compound; space group; functional; remark; formation energy per atom [eV per atom]
InBN2; Pmm2; rev-vdW-DF2; -; 0.0
WTiV2O8; Pm; RPBE; doubtful: it includes the strain energy of another functional's geometry; -2.3